{"compound": "hydroxylated α-cristobalite SiO₂(101) with 4.9 single silanols per nm²", "system": "reaction O-H* + Ni(dmamp)2 → O-Ni(dmamp)* + Hdmamp (first ligand exchange; dmamp = 1-dimethylamino-2-methyl-2-propoxo), 1.63 nm² cell", "method": "RPBE//r2SCAN+rVV10", "remark": "r2SCAN+rVV10 missed its lab check on barriers; a higher saddle may lie on the way; a lower path may exist; a spin crossing wasn't calculated", "activation barrier (from the adsorbed state) [eV]": 1.08, "transition-state energy (relative to the separated reactants) [eV]": 0.91, "reverse barrier (from the adsorbed products) [eV]": 0.10, "overall barrier (largest rise from any state to a later one, desorption included) [eV]": 1.08}
{"compound": "bare α-Al2O3(1-102)", "system": "etch step *AlF2 + HF(g) → *AlF2-F + H (on 1 O), where F is shared with Al (HF splitting its H-F bond; once the site has reacted with 2 HF), 1.22 nm² cell", "method": "r2SCAN+rVV10", "remark": "not checked against measurements; a barrierless path may exist; a higher saddle may lie on the way; the saddle covers only a later part of the step", "activation barrier (from the start of the path) [eV]": 0.00, "transition-state energy (relative to the separated reactants) [eV]": -1.95, "overall barrier (largest rise from any state to a later one) [eV]": 0.00}